DFT results

r2SCAN+rVV10 gives polar orthorhombic (Pca21) HfO2 with Y on 3.12% of the cation sites and H on 1.56% of the anion sites (stress-free, one quasi-random Hf31YO63H cell) an average dynamical charge of Y, Born (transverse) of 3.90 e, an average dynamical charge of Hf, Born (transverse) of 5.19 e, an average dynamical charge of O, Born (transverse) of -2.60 e and an average dynamical charge of H, Born (transverse) of -0.94 e.
r2SCAN+rVV10 predicts that initially bare hexagonal La2O3(0001), after adsorbing 11.6 HCl per nm² (1.20 nm² cell) (remark: a rebuilt layer, which a real surface needn't reach) has a number of back bonds broken in the simulation cell of 35.
HSE06 on r2SCAN geometries gives a Zn atom (bonded to 4 O; 2.63 Å from the defect) at an O vacancy with one H 3.5 Å away (charge -1; as H on metal; the missing O was bonded to 1 In and 3 Zn; the metals nearest to the vacant site are In at 1.6 Å, Zn at 1.9 Å, Zn at 2.6 Å, Zn at 2.6 Å and Zn at 3.0 Å) in amorphous indium-zinc oxide (1:5 In:Zn) (remark: such values missed their lab check; a learned potential made the glass; metals trap two of the electrons, and in HSE06 such forms are almost never as stable as charge +1; includes a lasting rearrangement of the glass) a QCC C_Q for Zn-67 of 23.7 MHz.
PBEsol on HSE06 geometries gives Ga on Sn's site next to N on O's site in rutile SnO2 (space group P42/mnm) (charge -1, spin 1/2, about C2v symmetry, nucleus: O with 3 Sn at 2.04 to 2.09 Å, 2.71 Å from the atom with the most spin) an isotropic hyperfine interaction with the oxygen-17 nucleus of 6.71 MHz, an axial component of the ¹⁷O hyperfine tensor, (A∥ − A_iso)/2 of -1.77 MHz, a nuclear quadrupole coupling constant of ¹⁷O of 6.01 MHz and a Voronoi spin population of the atom of 0.004 electrons.